{"formula": "Si3Ge (P-4m2) with a substitutional Bi concentration of 1.9×10²⁰/cm³ (1.56% of Ge lattice sites)", "case": "atomically ordered alloy, neutral dopants on a regular lattice, r2SCAN cell of the dopant-free crystal, SOC off", "xc": "TASK on r2SCAN geometries", "remark": "not checked against measurements", "root-mean-square matrix element for electron scattering by dopants, multiplied by the cell volume, at wavevector transfer 0.40 Å⁻¹ and 0.20 eV from the band edge [eV Å³]": 120}
{"formula": "heavily yttrium-doped GaN (P63mc, 6.25% of the gallium replaced, 2.7×10²¹ dopant atoms/cm³)", "case": "periodic charge-neutral doping, pristine r2SCAN lattice constants, SOC not included", "xc": "HSE06 on r2SCAN geometries", "remark": "not checked against measurements", "root-mean-square matrix element for electron scattering by dopants, multiplied by the cell volume, at wavevector transfer 0.61 Å⁻¹ and 1.21 eV from the band edge [eV Å³]": 45}
{"formula": "cubic ZnS (F-43m) doped with I on 6.25% of the S sites (1.6×10²¹ cm⁻³)", "case": "periodic charge-neutral doping, pristine r2SCAN lattice constants, SOC not included", "xc": "r2SCAN", "remark": "not checked against measurements", "root-mean-square matrix element for electron scattering by dopants, multiplied by the cell volume, at wavevector transfer 1.17 Å⁻¹ and 1.21 eV from the band edge [eV Å³]": 41}
{"formula": "F-43m phase of GaSb with Sn-for-Ga substitution at 6.25% of the Ga positions (doping level 1.1×10²¹ cm⁻³)", "case": "non-SOC calculation, ordered array of charge-neutral dopants, undoped r2SCAN+rVV10 cell parameters", "xc": "LAK on r2SCAN geometries", "remark": "not checked against measurements", "root-mean-square matrix element for electron scattering by dopants, multiplied by the cell volume, at wavevector transfer 1.03 Å⁻¹ and 0.17 eV from the band edge [eV Å³]": 46}
{"formula": "cubic SrTiO3 (Pm-3m) doped with Nb on 12.5% of the Ti sites (2.1×10²¹ cm⁻³)", "case": "periodic charge-neutral doping, pristine r2SCAN lattice constants, SOC not included", "xc": "r2SCAN", "remark": "not checked against measurements; forms that distort the whole host were lower", "root-mean-square matrix element for electron scattering by dopants, multiplied by the cell volume, at wavevector transfer 0.80 Å⁻¹ and 0.09 eV from the band edge [eV Å³]": 37}
{"formula": "MgZnO2 (Pmc21) with 6.25% of the Zn sites occupied by In (1.3×10²¹ cm⁻³)", "case": "atomically ordered alloy, neutral dopants on a regular lattice, r2SCAN cell of the dopant-free crystal, SOC off", "xc": "r2SCAN", "remark": "not checked against measurements", "root-mean-square matrix element for electron scattering by dopants, multiplied by the cell volume, at wavevector transfer 0.74 Å⁻¹ and 1.26 eV from the band edge [eV Å³]": 160}
{"formula": "sulfur-doped P6₃mc AlN with 1.39% substitution on the nitrogen sublattice (6.7×10²⁰ dopant atoms/cm³)", "case": "q = 0 dopants in a periodic supercell, undoped-host r2SCAN lattice parameters, site symmetry Cs, scalar-relativistic", "xc": "TASK on r2SCAN geometries", "remark": "not checked against measurements", "root-mean-square matrix element for electron scattering by dopants, multiplied by the cell volume, at wavevector transfer 0.42 Å⁻¹ and 0.50 eV from the band edge [eV Å³]": 98}
{"formula": "cubic SrTiO3 (Pm-3m) doped with Y on 6.25% of the Sr sites (1.0×10²¹ cm⁻³)", "case": "periodic charge-neutral doping, pristine r2SCAN lattice constants, SOC not included", "xc": "TASK on r2SCAN geometries", "remark": "not checked against measurements; forms that distort the whole host were lower", "root-mean-square matrix element for electron scattering by dopants, multiplied by the cell volume, at wavevector transfer 0.80 Å⁻¹ and 0.09 eV from the band edge [eV Å³]": 4}
{"formula": "lanthanum-doped P6₃mc ZnO with 1.39% substitution on the zinc sublattice (5.9×10²⁰ dopant atoms/cm³)", "case": "periodic charge-neutral doping, pristine r2SCAN lattice constants, SOC not included", "xc": "LAK on r2SCAN geometries", "remark": "not checked against measurements", "root-mean-square matrix element for electron scattering by dopants, multiplied by the cell volume, at wavevector transfer 0.40 Å⁻¹ and 0.54 eV from the band edge [eV Å³]": 51}
{"formula": "HfS2 (P-3m1) with 2.08% Cl substitution for S (6.2×10²⁰ cm⁻³)", "case": "layered bulk, neutral dopants in a periodic supercell, undoped r2SCAN+rVV10 lattice parameters, without SOC", "xc": "r2SCAN on r2SCAN+rVV10 geometries", "remark": "not checked against measurements", "root-mean-square matrix element for electron scattering by dopants, multiplied by the cell volume, at wavevector transfer 1.00 Å⁻¹ and 0.00 eV from the band edge [eV Å³]": 25}
{"formula": "2H-stacked MoTe2 (P63/mmc) in which oxygen substitutes for 2.08% of the tellurium atoms (impurity density 5.4×10²⁰ cm⁻³)", "case": "layered bulk, neutral dopants in a periodic supercell, undoped r2SCAN+rVV10 lattice parameters, without SOC", "xc": "LAK on r2SCAN+rVV10 geometries", "remark": "not checked against measurements", "root-mean-square matrix element for electron scattering by dopants, multiplied by the cell volume, at wavevector transfer 0.59 Å⁻¹ and 0.02 eV from the band edge [eV Å³]": 32}
{"formula": "cubic SrTiO3 (Pm-3m) doped with H on 2.08% of the O sites (1.0×10²¹ cm⁻³)", "case": "periodic charge-neutral doping, pristine r2SCAN lattice constants, SOC not included", "xc": "LAK on r2SCAN geometries", "remark": "not checked against measurements", "root-mean-square matrix element for electron scattering by dopants, multiplied by the cell volume, at wavevector transfer 0.80 Å⁻¹ and 0.09 eV from the band edge [eV Å³]": 2}